DFT results

* clean anatase TiO2(101), F atom (bonded to N; one of 3 alike) of intact adsorbed NF3, adsorption density 0.86 nm⁻²: r2SCAN on r2SCAN+rVV10 geometries (remark: at best metastable, as a reacted form is lower; less sure, as electrons probably drifted into a level that the hole pulls down) Bader charge on core-ionised F, counting the hole's positive charge 0.22 e, Bader electrons gained by the adsorbate upon core-hole creation (overestimates the charge transfer) 0.18
* orthorhombic NiSi (space group Pnma), F occupying an off-center position inside the Si vacancy, isostructural with MnP, 96 atomic sites per supercell: DFT (r2SCAN) Bader charge on F -0.74 e, minimum F-Ni distance 2.02 Å, off-center displacement of F 0.60 Å, CN(F) 3, Ω_rel 2.2 Å³, lowest eigenvalue of the elastic dipole tensor -3.5 eV